Computed values

crystal; space group; case; theory; theoretical Eg [eV]
VTa8; I4/mmm; -; DFT (r2SCAN); 0.00
In2AgSb; P4/mmm; -; DFT (r2SCAN); 0.00
Mn4YBaP4; P4/mmm; at 6 GPa; hybrid DFT (HSE06); 0.00
W2SSe2Te; P3m1; +1.6% biaxial strain in the (0001) plane; rev-vdW-DF2; 0.29
Sn2CuNiPd4; Pmmm; +4.5% shear strain between [010] and [001]; HISS; 0.00
AuNaC2; P4/mmm; -1% biaxial strain in the (001) plane; GLLB-SC; 2.96
Ag2USi2; I4/mmm; -; HISS; 0.00
Pt2TaS2Se4; P3m1; -; hybrid DFT (HSE06); 0.00